Simulation summary

Calculations on monoclinic ZnYF₅ (C2/c, No. 15) with DFT-r2SCAN yield a frequency of the strongest IR mode of 490 cm⁻¹, a band strength A of the most intense IR absorption of 566 km/mol, a ΣI_IR of 1972 km/mol and a maximum polar-mode LO frequency ωLO of 621 cm⁻¹.
Calculations on holes in triclinic Hg₂CdO₆S (P-1, No. 2) with r2SCAN + spin-orbit coupling yield a max. power factor/τ (T = 300 K) of 6.3 ×10¹⁰ W/(m K² s), a max. power factor/τ (T = 600 K) of 13 ×10¹⁰ W/(m K² s) and a max. power factor/τ (T = 900 K) of 15 ×10¹⁰ W/(m K² s).
Calculations on orthorhombic Sr₃Li₄Sb₄ (Immm, No. 71) with r2SCAN + spin-orbit coupling (remark: The undoped crystal's own electrons and holes change the coefficient by 10 μV/K or more up to 10²⁰ per cm³ at 300 K, up to 10²¹ at 600 K and up to 10²¹ at 900 K, and the second set's often at heavier doping and lower temperature too. Those values, of which some even have their sign reversed, hang on the overlap, and on giving electrons and holes the same relaxation time. r2SCAN can close a real gap. HSE06 gives these bands no gap) yield a S_undoped(300 K) of -3 uV/K, a S_undoped(600 K) of -6 uV/K and a S_undoped(900 K) of -10 uV/K.
Calculations on orthorhombic HfY₂O₅ (Cmcm, No. 63) with DFT-r2SCAN yield a ΔHf of -3.82 eV per atom.
Calculations on monoclinic PdNb₂S₆ (C2/m, No. 12) with HSE06 + spin-orbit coupling yield a Seebeck coefficient at zero doping and 300 K with 1/τ(E) ∝ DOS(E) of 78 uV/K, a Seebeck coefficient at zero doping and 600 K with 1/τ(E) ∝ DOS(E) of 64 uV/K and a Seebeck coefficient at zero doping and 900 K with 1/τ(E) ∝ DOS(E) of 59 uV/K.
With DFT-r2SCAN, we obtain for hexagonal CuY₃SiSe₇ (P6₃, No. 173) a ΔHf of -1.53 eV per atom.
With DFT-r2SCAN, we obtain for orthorhombic LiSbO₃ (Pnna, No. 52) a ΔHf of -1.85 eV per atom.
With DFT-r2SCAN, we obtain for trigonal K₂SO₃ (P-3m1, No. 164) a maximum polar-mode LO frequency ωLO of 1024 cm⁻¹.
Calculations on rhombohedral YCrB₂O₆ (R-3, No. 148) with r2SCAN+U yield a root-mean-square displacement of yttrium along the c axis at 298 K of 0.064 Å, an rms displacement of Y perpendicular to c at 298 K of 0.074 Å, a root-mean-square displacement of chromium along the c axis at 298 K of 0.062 Å, an rms displacement of Cr perpendicular to c at 298 K of 0.055 Å, a root-mean-square displacement of boron along the c axis at 298 K of 0.075 Å and an rms displacement of B perpendicular to c at 298 K of 0.065 Å.
Calculations on holes in orthorhombic SnSrBa₂O (Imma, No. 74) with r2SCAN + spin-orbit coupling (remark: The undoped crystal's own electrons and holes change the coefficient by 10 μV/K or more up to 10¹⁹ per cm³ at 300 K, up to 10²⁰ at 600 K and up to 10²⁰ at 900 K, and the second set's often at heavier doping and lower temperature too. Those values, of which some even have their sign reversed, hang on the overlap, and on giving electrons and holes the same relaxation time. r2SCAN can close a real gap. HSE06 gives these bands no gap) yield a maximum S²σ/τ at 300 K for abs(S) ≥ 100 μV/K of 3.8 ×10¹⁰ W/(m K² s) and a maximum S²σ/τ at 900 K for abs(S) ≥ 100 μV/K of 20 ×10¹⁰ W/(m K² s).
With DFT-r2SCAN, we obtain for La4N2S3 (Pnnm) (at 600 K) a median velocity of phonons carrying heat along the best-conducting direction of 2.0 km/s and a median relaxation time of heat-carrying phonons along the highest-κ direction of 4.0 ps.
With DFT-r2SCAN, we obtain for CaGa2S4 (Cccm) a frequency of the strongest IR mode of 283 cm⁻¹, a band strength A of the most intense IR absorption of 745 km/mol, a ΣI_IR of 2549 km/mol and a maximum polar-mode LO frequency ωLO of 391 cm⁻¹.
With DFT-r2SCAN, we obtain for monoclinic BiYO₄ (P2₁/c, No. 14) (at 600 K) an ω at 50% κph accumulation (100 nm grains) of 60 cm⁻¹ and an ω at 90% κph accumulation (100 nm grains) of 317 cm⁻¹.
With DFT-r2SCAN, we obtain for chalcopyrite Ga₂AsP an average static dielectric constant of 12.3, an average polar phonon energy of 43 meV and an average phonon energy ⟨ħω⟩ of 27 meV.
With r2SCAN+U and HSE06, we obtain for Na3Mn(CO3)(PO4) (P21/m) a frequency of the strongest IR mode of 1525 cm⁻¹, a band strength A of the most intense IR absorption of 1146 km/mol, a ΣI_IR of 6809 km/mol and a maximum polar-mode LO frequency ωLO of 1581 cm⁻¹.
With r2SCAN + spin-orbit coupling, we obtain for orthorhombic HfScCuSe₄ (Imma, No. 74) (remark: The undoped crystal's own electrons and holes change the coefficient by 10 μV/K or more up to 10¹⁹ per cm³ at 300 K, up to 10²⁰ at 600 K and up to 10²⁰ at 900 K, and the second set's often at heavier doping and lower temperature too. Those values, of which some even have their sign reversed, hang on the gap, and on giving electrons and holes the same relaxation time. r2SCAN usually makes a gap too narrow. HSE06 gives these bands a gap of 0.47 eV) a Seebeck coefficient at zero doping and 300 K with 1/τ(E) ∝ DOS(E) of -91 uV/K, a Seebeck coefficient at zero doping and 600 K with 1/τ(E) ∝ DOS(E) of -76 uV/K and a Seebeck coefficient at zero doping and 900 K with 1/τ(E) ∝ DOS(E) of -64 uV/K.